When an unsupported 5-cation-layer HfO2 (111) slab cleaved from the cubic Fm-3m phase (44 Å² surface cell, 2 O swapped for NH on each of the top and bottom faces) is calculated with r2SCAN+rVV10 (remark: not checked against measurements; the film left that phase as it relaxed, and what it became depends on the search), the excess energy per surface area (mean of both faces, relative to the crystal and free NH3 and H2O at 0 K) is 1.935 J/m² and the energy relative to the bulk monoclinic (P21/c) phase and free NH3 and H2O at 0 K is 734.3 meV per cation.

We ran PBEsol on r2SCAN+rVV10 geometries on the 6-cation-layer free-standing (0001) slab of hexagonal wurtzite GaN (P63mc) ((2×2) cell, OH⁻(ads) on the (+) face, H⁺(ads) on the (−) face, 4 of each per 35 Å²) (remark: not checked against measurements; the relaxation didn't fully converge; unsure, as the film's gap is nearly or fully closed in r2SCAN+rVV10; includes the effect of the field from its faces' net charge) and found that its excess energy per surface area (mean of both faces, relative to the crystal and free H2O at 0 K) is 0.192 J/m², its energy relative to the bulk wurtzite (P63mc) phase and free H2O at 0 K is 35.0 meV per cation and its energy change from the bare film (per pair of charges put on the faces, taking up H2O, negative if favorable) is -3.172 eV.